First-principles data

When InMe3 adsorbed on GaN(10-10), with one F on each top Ga and one H on each top N (adsorbed without dissociation, 1.01/nm²) is calculated with rev-vdW-DF2//r2SCAN+rVV10 (remark: not checked against measurements; at best metastable, as a reacted form is lower in r2SCAN+rVV10), the adsorption energy, defined as E(adsorbate/surface) − E(surface) − E(free adsorbate) is -0.69 eV. We ran HSE06 on r2SCAN geometries on an O atom (bonded to 2 In and 1 Ga; 3.29 Å from the defect) at an O vacancy (charge 0; the missing O was bonded to 3 In; nearest metals In at 1.7 Å, In at 2.0 Å, In at 2.2 Å, In at 3.2 Å and In at 3.3 Å) in a-InGaO (In:Ga = 2:1) (remark: such values missed their lab check; a learned potential made the glass) and found that its C_Q (e²qQ/h) of ¹⁷O is 5.61 MHz.